Calculated properties

| Crystal | Symmetry | Case | Theory | Remark | Result | observed |
|---|---|---|---|---|---|---|
| HfZr5N6 | P-6m2 | B substituting for N (site 3 of 3), 16.7% B | optB88-vdW | - | density of states within about 0.4 eV of the Fermi level 0.373 states/eV per atom | - |
| Mo2C (molybdenum carbide) | P-3m1, no. 164 | (11-20) surface plane, 6.1 Å thick layer | DFT (PBE) | - | work function 4.07 eV | Mo2C (phase not stated): work function 4.74 eV |
| FeB4 (iron boride) | Pnnm, no. 58 | - | DFT-LDA | doubtful: it includes the strain energy of another functional's geometry | energy of formation -0.25 eV/atom | - |
| BaPtSb (barium platinum antimonide) | P-6m2, no. 187 | (11-20) surface plane, 11.5 Å thick layer | PET-MAD-S 1.6 (machine-learned potential) | - | surface energy 0.78 J/m2 | - |
| intermetallic PtNiAl3 | P3m1, no. 156 | Mn(Ni), 1 out of 6 | r2SCAN meta-GGA | - | density of states within about 0.4 eV of the Fermi level 0.257 states/eV per atom; spin polarisation near the Fermi level -14.77 %; net spin moment of the cell 3.353 μB; largest spin moment on one atom 3.352 μB | - |
| ordered Sn0.4Si0.1Ge0.5 | R3m, no. 160 | N(Ge) (next to 3 Ge and 1 Sn), 6.67% N doping | r2SCAN meta-GGA | - | density of states within about 0.4 eV of the Fermi level 0.166 states/eV per atom | - |
| GeSe2 | I-42d | (110) surface, 12.8 Å film | DFT-LDA | doubtful: it includes the strain energy of another functional's geometry | surface energy 0.62 J/m2 | - |
| ordered MgS0.5Se0.5 | R-3m, no. 166 | (11-20) surface plane, 7.5 Å thick layer | DFT (PBEsol) | - | mean distance to the nearest neighbour 2.498 Å; distance between the film's outermost nuclei 6.152 Å; shortest distance between two atoms 2.430 Å | - |